First-principles data

1. cubic Mo3Si (Pm-3n, no. 223), gallium substituting for molybdenum: optB86b-vdW on r²SCAN geometries (remark: not checked against measurements) dissolution energy of Ga with elemental bulk Ga and Mo as reference states 1.76 eV
2. inward diffusion of F at the Al/Co-terminated CoAl(110) surface, the most weakly bound atom of an adsorbed layer of 10.3 F atoms/nm² (7 per cell), with the others left on the surface, from its most stable site on the surface to that 2.15 to 4.3 Å deep: RPBE on rescaled rev-vdW-DF2 geometries (remark: not checked against measurements; magnetic, but relaxed without spin; metastable, as a structure with another adatom moved lies lower; the saddle leads to a state with another adatom moved) overall ΔE‡ (no ZPE correction) 4.01 eV
3. amorphous Ga-Zn oxide (Ga:Zn = 1:5), Ga atom (neighbours O at 1.83, 1.83 and 1.85 Å; H at 1.61 Å; nearest metal Zn at 2.89 Å; 1.61 Å from the defect) at an O vacancy holding two H (charge +2; as one H on metal and a hydroxyl; the missing O was bonded to 1 Ga and 3 Zn; nearest metals Ga at 1.8 Å, Zn at 1.9 Å, Zn at 2.5 Å, Ga at 3.2 Å and Zn at 3.2 Å): LAK ΔSCF on r²SCAN geometries (remark: not checked against measurements; a learned potential made the glass; without the cell's charged background, about 0.2 eV higher per unit of positive charge) Ga 2p chemical shift in binding energy, referenced to the average of all Ga sites in the defect-free film 0.39 eV
4. a free-standing (111) film of 5 cation layers cut from cubic (Fm-3m) HfO2, with 1 HF taken up on each face per 44 Å² cell: r²SCAN+rVV10 (remark: not checked against measurements) bulk energy of the parent phase with respect to monoclinic P21/c bulk 203.1 meV per cation
5. a-GaZnO (Ga:Zn = 5:1), Zn atom (bonded to 5 O; 3.30 Å from the defect) at an O vacancy (charge 0; the missing O was bonded to 3 Ga; nearest metals Ga at 1.2 Å, Ga at 1.7 Å, Ga at 2.6 Å, Ga at 3.1 Å and Ga at 3.1 Å): DFT (r2SCAN) (remark: such values missed their lab check; a learned potential made the glass; includes a lasting rearrangement of the glass; the sign means little, as η is near 1) ⁶⁷Zn quadrupolar coupling constant C_Q 12.1 MHz, asymmetry η_Q of the quadrupole coupling tensor 0.91
6. glassy Ga2O3, Ga atom (bonded to 6 O at 1.91 to 2.10 Å), quenched sample no. 5, free of defects: r²SCAN with semicore states (remark: such values missed their lab check; a learned potential made the glass) ⁷¹Ga quadrupole coupling constant (C_Q) 9.4 MHz
7. In-Ga-Zn oxide (amorphous, 3:2:1 metal atomic ratio), O atom (neighbours Ga at 1.84 Å (which has 4 O), Ga at 2.08 Å (6 O), In at 2.13 Å (4 O), In at 2.39 Å (6 O)), quenched sample no. 5, free of defects: r²SCAN ΔSCF (remark: not checked against measurements; a learned potential made the glass) O 1s chemical shift in binding energy, referenced to the average of all O sites in the defect-free film 0.58 eV
8. amorphous In-Ga-Zn oxide (In:Ga:Zn = 1:4:1), O atom (bonded to 3 Ga and 1 Zn; 3.03 Å from the defect) at interstitial H (charge -1; as H on metal; nearest metals In at 1.8 Å, In at 3.0 Å, Ga at 3.1 Å, Ga at 3.2 Å and Ga at 3.2 Å): DFT (r2SCAN) (remark: such values missed their lab check; a learned potential made the glass; usually not the lowest form at this charge; includes a lasting rearrangement of the glass) ¹⁷O quadrupolar coupling constant C_Q -1.95 MHz, asymmetry η_Q of the quadrupole coupling tensor 0.80
9. cubic BN, carbon substituting for boron complexed with magnesium substituting for boron, charge +1, spin 1/2, about Cs symmetry, nucleus: B with 4 N at 1.52 to 1.57 Å, 1.52 Å from the atom with the most spin: hybrid DFT (HSE06) (remark: in a test radical the isotropic part was over 25% off the all-electron value) isotropic ¹¹B hyperfine coupling constant -18.2 MHz, b(¹¹B) (A∥ = a + 2b) 1.49 MHz
10. missing oxygen atom with 2 added fluorine atoms near the GaN(1-100)/SiO2 interface, z = 0.7 Å into amorphous SiO2, with z = 0 at interface 1: HISS (remark: one site in one model; not checked against measurements) energy required to remove 2 F as free atoms, with the charge staying at +1 9.71 eV, energy required to remove 2 F as free atoms, with the charge staying at 0 9.86 eV, E_b(2 F), free-atom reference, positive if bound, E_F at E_V(GaN) 9.20 eV, binding energy w.r.t. 2 gas-phase F atoms (positive when bound), mid-gap Fermi level of GaN 9.86 eV, E_b relative to 2 isolated F atoms (E_b > 0 if bound), E_F at the conduction band minimum of GaN 9.86 eV
11. gas-phase protolysis ScCp3 + N2H4 → Sc(NH2NH)Cp2 + CpH: ωB97M-V//ωB97X-D3(BJ) Eckart tunnelling correction κ for the highest-energy TS at 100 °C 2.6, Eckart tunnelling correction κ for the highest-energy TS at 200 °C 1.9, Eckart tunnelling correction κ for the highest-energy TS at 300 °C 1.6, Eckart tunnelling correction κ for the highest-energy TS at 400 °C 1.5
12. clean wz-ZnO(10-10) surface, surface O atom (bonded to 4 Zn; level with the adsorbate-free surface's top heavy atom) beside reacted ClF3 (split into ClF2 (on O and Zn) and F (on Zn)), areal coverage of 0.75 per square nanometer: PBEsol ΔSCF on r²SCAN+rVV10 geometries (remark: its lab check passed, but had no case like this; other products may be lower) O 1s BE (vs. E_vac of the adsorbate-free surface, one-point calibration to experiment) 535.19 eV, XPS chemical shift of O 1s from the substrate component -0.43 eV
13. AlH(CH3)2 adsorbed on Al/Ni-terminated NiAl(110) precovered with 3.0 Me-amd per nm², 1.64 nm² cell, Me-amd: N,N'-dimethylacetamidinate: rev-vdW-DF2 (remark: a rough estimate, and no saddle) penetration energy of the molecule through the preadsorbed layer vs. gas phase 0.16 eV
14. In-Ga-Zn oxide (amorphous, 1:3:6 metal atomic ratio), O atom (bonded to 2 Ga and 1 Zn at 1.81 to 1.97 Å), quenched sample no. 7, free of defects: r²SCAN with semicore states (remark: such values missed their lab check; a learned potential made the glass) ¹⁷O quadrupolar coupling constant C_Q 4.65 MHz
15. bixbyite In2O3, carbon substituting for oxygen complexed with titanium substituting for indium, lowest-energy structure taken separately for each charge: DFT (r2SCAN) (remark: not checked against measurements) relaxation volume of the defect with charge +1, electron chemical potential at the VBM -2.6 Å^3, Ω_rel for q = +1 with E_F at the conduction-band minimum 2.8 Å^3, biaxial strain coefficient of the defect formation energy ((001) plane, tensile positive), lowest value over all orientations, charge state +1, Fermi energy at the valence-band edge -27 meV/%, largest (most positive) strain derivative of the formation energy among defect orientations, (001) biaxial tension, charge state +1, Fermi level at the valence band maximum 96 meV/%, strain derivative of the defect formation energy for uniaxial stress along [110] (tensile strain positive), charge state +1, E_F at the VBM, minimum over defect orientations -25 meV/%, max. dE_f/dε over orientations (uniaxial stress ∥ [110], tensile ε > 0, q = +1, E_F = E_VBM) 58 meV/%
16. orthorhombic IrSi (Pnma, no. 62), MnP-type phase, cell edges b < a < c, stretched along [001] with zero transverse and shear stresses: DFT (r2SCAN) minimum acoustic wave modulus ρv_min² (15% strain in tension) 38.9 GPa
17. elementary step Si2H6(ads) → SiH3SiH2(ads) + H(ads) on NiSi(111) terminated by both Ni and Si, at a 1-dimethylamino-2-propoxide precoverage of 1.9 nm⁻², 1.54 nm² cell, dmap: 1-dimethylamino-2-propoxide: harmonic transition-state theory on RPBE//rev-vdW-DF2 (remark: the layer has a lower arrangement that the search missed; the surface itself rearranges) log10 of the reactive uptake coefficient at 300 °C, excluding site blocking by the layer -8.6
18. cleavage of the Si–O bond by HF in water for the SiF3-OSi(OH)3 cluster model of SiO2, no additional explicit waters, 1 M etchant, associative pathway: LC-ωPBE-D3(BJ)/SMD//B3LYP-D4 (remark: this method missed its lab check; no saddle was found, so a constrained structure stands in for it) Gibbs energy at 25 °C of the second transition state, where the silicon–oxygen bond breaks, referenced to infinitely separated reactants 22.3 kJ mol⁻¹
19. the reaction Hf(NH)Br3* → HfBr3* + NH* on Hf/N-terminated HfN(100): harmonic transition-state theory on optB88-vdW//rev-vdW-DF2 (remark: the same calculation in rev-vdW-DF2 missed its lab check on barriers; only an estimate, as no saddle converged) log₁₀ of the forward rate constant k_f (s⁻¹) at 200 °C -12.8, log₁₀ of the forward rate constant k_f (s⁻¹) at 300 °C -8.4, log₁₀ of the forward rate constant k_f (s⁻¹) at 400 °C -5.3, log10 of the site-normalized backward rate constant in s⁻¹ at unit coverages, 300 °C 10.1
20. dissociation of adsorbed PtF6 into adsorbed PtF5 and adsorbed F on the Si-terminated (011) surface of PtSi (b < a < c setting) precovered with 5.7 Cl per nm², supercell area of 1.58 nm²: harmonic transition-state theory on RPBE//rev-vdW-DF2 (remark: the surface itself rearranges; the layer rearranges into a higher form than its reference, and a lower one may exist; an adsorbed state may be short-lived; no saddle, as the path falls straight to the products; may be too fast, as any rise to the separated fragments isn't counted; further bonds break past the saddle) log₁₀ of the forward rate constant k_f (s⁻¹) at 200 °C 10.7, log₁₀ of the forward rate constant k_f (s⁻¹) at 300 °C 11.1, log₁₀ of the forward rate constant k_f (s⁻¹) at 400 °C 11.4
21. GaAlAs2 (P-4m2) containing 1.4×10²¹ Se atoms/cm³ in place of 6.25% of the As atoms, ordered alloy, neutral dopants in a periodic supercell, undoped r2SCAN lattice parameters, without SOC: TASK on r²SCAN geometries (remark: not checked against measurements; the sampled k-points may miss some valleys) Fermi energy measured from the bottom of the conduction band in the dopant-free host with as many added electrons and a uniform neutralizing background 0.587 eV
22. outward diffusion of F at the Si-terminated ZrSi2(021) surface, axes c < a < b, the most weakly bound atom of an adsorbed layer of 9.8 F atoms/nm² (6 per cell), with the others left on the surface, from its most stable site 2.58 to 5.16 Å deep to that up to 2.58 Å deep: BEEF-vdW + harmonic transition-state theory on rescaled rev-vdW-DF2 geometries and vibrations (remark: not checked against measurements; a lower minimum on the inner side makes the barrier from there higher; the saddle leads to a state with another adatom moved) log10 k (k in s⁻¹) at 200 °C 6.2, log10 k (k in s⁻¹) at 300 °C 7.4, log10 k (k in s⁻¹) at 400 °C 8.2
23. β-Si3N4(0001) with 6.0 F and 6.0 NH per nm², etch step (*N)2SiF2 + HCl(g) → (*N)SiClF2 + *NH (HCl breaking the Si-N back bond; once the site has reacted with 1 HF; the site also has a dative bond to *NH2), 1.50 nm² cell: r²SCAN+rVV10 zero-point contribution to the activation barrier measured from the adsorbed reactant -0.04 eV, zero-point vibrational energy (ZPVE) contribution to the transition state energy relative to isolated reactants 0.01 eV, ZPE correction to E_ads (before reaction) 0.05 eV
24. bare Pt(111), C atom (bonded to O and 2 C, and to Pt of the surface; C-O 1.34 Å, C-C 1.43 to 1.53 Å, C-surface Pt 2.24 Å) of intact adsorbed hexafluoroacetylacetone (enol), coverage 0.94 per nm²: PBEsol ΔSCF on r²SCAN+rVV10 geometries (remark: not checked against measurements) core-level C 1s binding-energy shift (relative to C bonded to O and 2 C in gaseous Hhfac, 1.31, 1.36 and 1.52 Å from its heavy neighbours, after adding the adsorbate-free surface's work function) -2.41 eV
25. As dangling-bond defect (two As–Ga back bonds, one As–In) after Cl addition, in the interfacial region of Al2O3 on In0.5Ga0.5As(110), 0.6 Å beneath interface 1 in In0.5Ga0.5As, upper (110) In0.5Ga0.5As–Al2O3 interface: HISS (remark: one site in one model; shallow levels aren't counted; a lower structure may be missing; the passivant doesn't stay bonded at the defect; the defect moves or rebonds away from this site; its depth differs with its charge) stable charge state q at E_F = E_V (In0.5Ga0.5As) 0.00 e, equilibrium charge state with E_F at the conduction band edge of In0.5Ga0.5As -2 e
26. luzonite Ga0.75Al0.25As, sodium interstitial, atomically ordered alloy: HSE06 + a hydrogenic model with r²SCAN's band mass (remark: a lower state may be missing; this method missed its lab check) (+/0) thermodynamic transition level above the valence band edge 1.67 eV, (+/0) thermodynamic transition level below the conduction band edge 0.00 eV
27. 4H-SiC (P63mc) with Mg on 1.56% of the C sites (7.6×10²⁰ cm⁻³), periodic array of neutral dopants, site beside 4 Si (hexagonal), at the undoped r2SCAN lattice, site symmetry m, no spin-orbit coupling: LAK on r²SCAN geometries (remark: not checked against measurements; another form is close in energy, and other methods may prefer it; one dopant per cell can't show mixed charge states) number of free charge carriers in the host bands per impurity atom 0.00
28. interstitial In in densified vitreous SiO2, charge state +2, E_F at midgap, averaged over the lowest-energy site of each cell: HSE06 on r²SCAN geometries (remark: not checked against measurements; the glass is a bond-switching model) solution energy relative to a free In atom 0.88 eV
29. the gas-phase oxidative addition TaHCp2 + Si2H6 → TaH(SiH3)2Cp2: ωB97X-D3(BJ) Hirshfeld charge of the tantalum atom in the product 0.22 e
30. an interstitial N2 molecule in amorphous Ga-Zn oxide (Ga:Zn = 2:1), mean over sites beside voids: HSE06 (relaxed in HSE06) + transition-state theory with r²SCAN prefactors (remark: a learned potential made the glass; not checked against measurements; a lower hop is often missed; one hop doesn't show how mobile it is) log10 of the lowest-barrier hop's rate per second, charge 0, N2 moving to another site, at 100 °C -6.9, log10 of the lowest-barrier hop's rate per second, charge 0, N2 moving to another site, at 250 °C -1.4, log10 of the lowest-barrier hop's rate per second, charge 0, N2 moving to another site, at 400 °C 1.6
31. Ga vacancy near the SiO2 interface on both polar faces of Al0.25Ga0.75N, 5.8 Å into the Al0.25Ga0.75N from interface 1, the metal face, (0001), of Al0.25Ga0.75N against SiO2, site bonded to 4 N: TASK (remark: one site in one model; the same calculation in HSE06 missed its lab check) 0/-1 CTL relative to the Al0.25Ga0.75N VBM 0.98 eV
32. gas-phase dissociative ionization e⁻ + Hf(SiCl3)(NMe2)3 → Hf(SiCl3)(NMe2)2⁺ (rearranged) + NMe2 + 2 e⁻: PBE0-D3(BJ)//ωB97X-D3(BJ) (remark: not checked against measurements) thermochemical threshold E_th(0 K) 9.39 eV